Simulation summary

Within r2SCAN shifted to the HSE06 gap, AsFrO6Te (P312) is found to have an ordinary refractive index at 589 nm of 1.79 and a refractive index n_c at 589 nm of 1.73.

Within r2SCAN shifted to the HSE06 gap, Ag2BaO4Si (I222) is found to have an index of refraction for a-polarized light (589 nm) of 1.99, an index of refraction along b at a wavelength of 589 nm of 2.01 and a refractive index n_c at 589 nm of 1.99.

CeHg2Co3F12 (C2/m) was studied in r2SCAN+U shifted to the HSE06 gap, where its 589 nm refractive index for polarization 4° off the c-axis equals 1.55, its RI at 589 nm (vibration direction 3° from b) equals 1.71 and its RI at 589 nm (almost normal to the bc plane) equals 2.37.

Ag2AlCsF6 (R-3) was studied in r2SCAN shifted to the HSE06 gap, where its ordinary refractive index at 589 nm equals 1.55 and its refractive index n_c at 589 nm equals 1.54.

Within r2SCAN+U shifted to the HSE06 gap, NiSc2SnO6 (R3) is found to have an ordinary refractive index at 589 nm of 2.07 and a refractive index n_c at 589 nm of 2.02.

Cr3Na3O8V (C2) was studied in r2SCAN+U shifted to the HSE06 gap, where its RI (λ = 589 nm, ⊥ ab plane) equals 1.87, its n(589 nm) at 3° from the a axis equals 2.11 and its index of refraction along b at a wavelength of 589 nm equals 2.11.

BiCl14Rb (P1) was studied in r2SCAN+rVV10 shifted to the HSE06 gap, where its RI at 589 nm (vibration direction 51° from b) equals 1.78, its 589 nm refractive index for polarization 28° off the c-axis equals 2.06 and its n(589 nm) at 16° from the a axis equals 2.17.

Within r2SCAN+rVV10 shifted to the HSE06 gap, C16H22CdN4O8 (P-1) is found to have a n(589 nm) at 9° from the a axis of 1.60, a refractive index at 589 nm nearly normal to the ab plane of 1.73 and a RI at 589 nm (vibration direction 23° from b) of 2.15.

Within r2SCAN+rVV10 shifted to the HSE06 gap, CdIn2Po4 (I-4) is found to have an ordinary refractive index at 589 nm of 4.63 and a refractive index n_c at 589 nm of 4.56.

GaIrO5Sr (C2/c) was studied in r2SCAN shifted to the HSE06 gap, where its 589 nm refractive index for polarization 8° off the c-axis equals 3.37, its index of refraction along b at a wavelength of 589 nm equals 2.60 and its RI at 589 nm (almost normal to the bc plane) equals 2.71.

BrF2HgNa (P2_1/m) was studied in r2SCAN+rVV10 shifted to the HSE06 gap, where its index of refraction along b at a wavelength of 589 nm equals 1.73, its 589 nm refractive index for polarization 42° off the c-axis equals 1.76 and its n(589 nm) at 27° from the a axis equals 1.99.

Mo2O12P3 (P1) was studied in r2SCAN+U shifted to the HSE06 gap, where its 589 nm refractive index for polarization 36° off the c-axis equals 1.58, its 589 nm refractive index for polarization 58° off the c-axis equals 1.81 and its n(589 nm) at 22° from the a axis equals 1.81.

Cl7Nb3O2Ti (C2/c) was studied in r2SCAN+U shifted to the HSE06 gap, where its index of refraction along b at a wavelength of 589 nm equals 2.38, its 589 nm refractive index for polarization 37° off the c-axis equals 2.42 and its n(589 nm) at 31° from the a axis equals 2.55.

Within r2SCAN+U shifted to the HSE06 gap, Fe2O7PV (Cm) is found to have a n(589 nm) at 11° from the a axis of 2.12, a 589 nm refractive index for polarization 22° off the c-axis of 2.38 and an index of refraction along b at a wavelength of 589 nm of 2.44.

Within r2SCAN+rVV10 shifted to the HSE06 gap, ordered Cs0.5Li0.5PuS2 (Cmcm) is found to have an index of refraction for a-polarized light (589 nm) of 2.40, an index of refraction along b at a wavelength of 589 nm of 2.35 and a refractive index n_c at 589 nm of 2.47.

Within r2SCAN+rVV10 shifted to the HSE06 gap, BaP2Se8Sn (P-3) is found to have an ordinary refractive index at 589 nm of 2.82 and a refractive index n_c at 589 nm of 3.54.

Within r2SCAN+rVV10 shifted to the HSE06 gap, Ca2LaPaSe6 (R3) is found to have an ordinary refractive index at 589 nm of 2.61 and a refractive index n_c at 589 nm of 2.63.

Within r2SCAN+rVV10 shifted to the HSE06 gap, CaSeO3·6H2O (R3) is found to have an ordinary refractive index at 589 nm of 1.59 and a refractive index n_c at 589 nm of 1.52.

Within r2SCAN+rVV10 shifted to the HSE06 gap, AgAlCs2Sb2 (Ibam) is found to have an index of refraction for a-polarized light (589 nm) of 4.00, an index of refraction along b at a wavelength of 589 nm of 3.25 and a refractive index n_c at 589 nm of 3.72.

Bi2Ca2O5 (P2_1/c) was studied in r2SCAN shifted to the HSE06 gap, where its RI at 589 nm (almost normal to the bc plane) equals 2.23, its index of refraction along b at a wavelength of 589 nm equals 2.30 and its 589 nm refractive index for polarization 4° off the c-axis equals 2.45.

Within r2SCAN shifted to the HSE06 gap+SOC, IrSe2F (R3m) is found to have an ordinary refractive index at 589 nm of 3.87 and a refractive index n_c at 589 nm of 2.76.

I6K2O18Zr (R-3) was studied in r2SCAN shifted to the HSE06 gap, where its ordinary refractive index at 589 nm equals 1.99 and its refractive index n_c at 589 nm equals 2.08.

Within r2SCAN shifted to the HSE06 gap+SOC, La2O2Te (I4/mmm) is found to have an ordinary refractive index at 589 nm of 2.69 and a refractive index n_c at 589 nm of 2.47.

BaSnSr (Pnma) was studied in r2SCAN shifted to the HSE06 gap, where its index of refraction for a-polarized light (589 nm) equals 3.38, its index of refraction along b at a wavelength of 589 nm equals 3.15 and its refractive index n_c at 589 nm equals 4.18.

Within r2SCAN shifted to the HSE06 gap, Li2B6O9F2 (Cc) is found to have a n(589 nm) at 20° from the a axis of 1.48, an index of refraction along b at a wavelength of 589 nm of 1.51 and a 589 nm refractive index for polarization 22° off the c-axis of 1.54.

Ag3Cd2O6Ru (C2/m) was studied in r2SCAN shifted to the HSE06 gap, where its index of refraction for a-polarized light (589 nm) equals 2.89, its index of refraction along b at a wavelength of 589 nm equals 3.03 and its RI (λ = 589 nm, ⊥ ab plane) equals 3.37.

Within r2SCAN+rVV10 shifted to the HSE06 gap, C8H6CuN8 (C2/c) is found to have a n(589 nm) at 46° from the a axis of 1.66, an index of refraction along b at a wavelength of 589 nm of 1.68 and a 589 nm refractive index for polarization 42° off the c-axis of 1.81.

Within r2SCAN+rVV10 shifted to the HSE06 gap, AuKPRb (P2_1/m) is found to have a n(589 nm) at 35° from the a axis of 2.51, a 589 nm refractive index for polarization 51° off the c-axis of 3.24 and an index of refraction along b at a wavelength of 589 nm of 3.53.

AuCeRbS3 (Cmcm) was studied in r2SCAN+rVV10 shifted to the HSE06 gap, where its index of refraction for a-polarized light (589 nm) equals 3.65, its index of refraction along b at a wavelength of 589 nm equals 2.59 and its refractive index n_c at 589 nm equals 3.92.

Fr3VOF5 (I4mm) was studied in r2SCAN+U shifted to the HSE06 gap, where its ordinary refractive index at 589 nm equals 1.59 and its refractive index n_c at 589 nm equals 1.70.

Within r2SCAN+rVV10 shifted to the HSE06 gap, Rb3TlCl6 (P21/c) is found to have an index of refraction along b at a wavelength of 589 nm of 1.77, a refractive index at 589 nm nearly normal to the ab plane of 1.77 and a n(589 nm) at 7° from the a axis of 1.79.

FrMgGaF6 (Imma) was studied in r2SCAN shifted to the HSE06 gap, where its index of refraction for a-polarized light (589 nm) equals 1.49, its index of refraction along b at a wavelength of 589 nm equals 1.48 and its refractive index n_c at 589 nm equals 1.49.